Crystal  Symmetry  Case  Theory  Remark  Change in rigid work of separation per Li atom relative to the pure crystal [eV]  Peak tensile stress in unrelaxed cleavage [GPa]  Relative change in peak traction with respect to the pure crystal [%]
Ru  P6$_3$/mmc, #194  cleavage along a (0001) plane doped with Li at Ru sites, 3.95 Li atoms/nm² (1 per 4 primitive surface cells), charge-neutral supercell, cleaved between atomic layers 2.13 Å apart  r²SCAN  not checked against measurements  -1.16  34.0  -14.1
Si  Fd$\bar{3}$m, #227  (111) cleavage with Li occupying interstitial sites on the fracture plane, 1.95 Li atoms/nm² (1 per 4 primitive surface cells), charge-neutral supercell, cleaved between atomic layers 2.36 Å apart  r²SCAN  not checked against measurements  -1.07  18.0  -19.1